Simulation summary

r²SCAN predicts that tetragonal Rb2CaInOF5 in I4mm has a G-modulus of 35 GPa and an elastic modulus (E) of 88 GPa.

r2SCAN+rVV10 gives HgSn9Se18 in R-3m a G-modulus of 12 GPa and an elastic modulus (E) of 31 GPa.